Calculated properties

At the DFT-HSE06 level, a bismuth atom occupying a titanium lattice site (Bi(Ti)) in anatase titania [#141] (in its lowest form at each charge) (remark: an unsure charge correction; not checked against measurements) shows a formation enthalpy change ΔHf of the defect (q = -1, EF = E_VBM) at +1.5% hydrostatic volumetric strain of -389 meV, a ΔE_form (+2% biaxial strain, (001) plane, q = -1, EF at VBM) of -433 meV and a change in defect formation energy at +1% strain under uniaxial stress along [100], charge state -1, Fermi level at the VBM of -80 meV.